| Crystal | Space group | System | Functional | Remark | Defect formation enthalpy ΔHf [eV] |
|---|---|---|---|---|---|
| TaTiMo2Al12 | I4/mmm | Ta_Mo×, 32-atom host supercell, chemical potentials taken from the elemental phases | PET-OMat-S (machine-learned potential) | - | -0.16 |
| Ti4Al3 | Cmmm | v_Al×, 28-atom supercell, Al-rich conditions | r2SCAN | - | 2.69 |
| CdS | P1 | v_Cd× (site 6 of 6), 36-atom supercell, Cd-rich conditions | HSE06 | doubtful: it includes the strain energy of another functional's geometry | 5.28 |
| Mg14CuAl | P-6m2 | neutral Mg vacancy (next to 2 Al and 10 Mg), 48-atom cell, from the pure elements | r²SCAN+D3(BJ) | doubtful | 1.04 |